{"compound": "Y-doped GaN (P63mc, 6.25% of Ga sites substituted, 2.7×10²¹ cm⁻³)", "system": "periodic neutral impurities, r2SCAN lattice of the undoped host, spin-orbit coupling neglected", "method": "HSE06 on r2SCAN geometries", "remark": "not checked against measurements", "mean energy of the Y d level in the conduction band (above the valence band edge) [eV]": 6.54, "bottom of the Y d level in the conduction band (above the valence band edge) [eV]": 5.54, "top of the Y d level in the conduction band (above the valence band edge) [eV]": 7.51, "filling of the Y d level in the conduction band [%]": 0.0, "share on Y of the Y d level in the conduction band [%]": 38}
{"compound": "amorphous mixed oxide of indium, gallium and zinc in the atomic proportions 2:3:1", "system": "O atom (bonded to 1 In and 2 Ga; 3.92 Å from the defect) at an O vacancy with one H 2.9 Å away (charge -1; as H on metal; the missing O was bonded to 2 In and 2 Ga; the metals nearest to the vacant site are Zn at 0.9 Å, In at 2.2 Å, In at 2.4 Å, Ga at 2.6 Å and Zn at 3.4 Å)", "method": "r2SCAN", "remark": "such values missed their lab check; a learned potential made the glass; metals trap two of the electrons, and in HSE06 such forms are almost never as stable as charge +1", "quadrupole coupling C_Q of ¹⁷O [MHz]": 4.54, "field-gradient asymmetry η": 0.27}
{"compound": "amorphous SiO2 with one OH group to six Si (modelled as Si36O75H6)", "system": "reaction Si-O + CH3OH → Si-OCH3 + H-O of one molecule with one Si-O bond, at one 1.63 Å bond picked for a low transition state, with the attacked Si bonded to 4 O, and the leaving O to 2 Si at an angle of 136° to the bond", "method": "PBE0-D3(BJ) on r2SCAN+rVV10 geometries", "remark": "barely checked against measurements; the glass is a bond-switching model; other bonds change too; probably about 0.2 eV too low, to judge by coupled cluster on molecules", "activation barrier (from the molecule's lowest state beside the bond) [eV]": 0.63}
{"compound": "cubic Sc2O3", "space_group": "Ia-3", "system": "vacancy of O next to interstitial H, charge 0, C1 symmetry, local vibrational mode: the 2nd highest of 2", "method": "r2SCAN", "remark": "the H fills the vacancy", "isotope shift of the harmonic wavenumber (D in place of the defect's H) [cm-1]": -271.1, "harmonic H/D wavenumber ratio (D in place of the defect's H)": 1.373}
{"compound": "reaction Zr(CH3O)(MeCp)2(CH3)* → Zr(CH3O)(MeCp)(CH3)* + (MeCp)* on Si-terminated ZrSi2(021) (axes c < a < b)", "method": "harmonic transition-state theory on optB88-vdW//rev-vdW-DF2", "remark": "the same calculation in rev-vdW-DF2 missed its lab check on barriers; the saddle is mainly another motion than the bond's breaking", "log10 of the forward rate constant in s⁻¹ (200 °C)": -6.6, "log10 of the forward rate constant in s⁻¹ (300 °C)": -3.5, "log10 of the forward rate constant in s⁻¹ (400 °C)": -1.2, "log10 of the backward rate constant in s⁻¹ (300 °C, per site at unit coverages)": -8.9, "log10 of the reaction probability per collision from the gas (300 °C)": -10.4}
{"compound": "indium zinc oxide (amorphous, 1 In per 2 Zn)", "system": "In atom (bonded to 6 O; 2.60 Å from the defect) at interstitial H (charge +1; as a hydroxyl; nearest metals Zn at 2.4 Å, Zn at 2.5 Å, Zn at 2.5 Å, In at 2.6 Å and Zn at 2.6 Å)", "method": "LAK on r2SCAN geometries", "remark": "such values missed their lab check, which had only other elements; a learned potential made the glass", "quadrupole coupling C_Q of ¹¹⁵In [MHz]": 175}
{"compound": "AlIr", "space_group": "Pm-3m", "system": "vacancy-mediated migration of chromium, on the Al sublattice, in a pair with one Al vacancy", "method": "PBEsol on r2SCAN geometries", "remark": "the same calculation in r2SCAN missed its lab check", "activation energy of diffusion at a fixed vacancy concentration [eV]": 3.53}
{"compound": "Si dangling bond (backed by three Si) with B in place of the Si near the interface of nitrided SiO2 on Si(001)", "system": "1.4 Å from interface 1 on the Si side", "method": "TASK", "remark": "one site in one model; the same calculation in HSE06 missed its lab check", "transition level above valence band of Si (0/-1) [eV]": 0.74}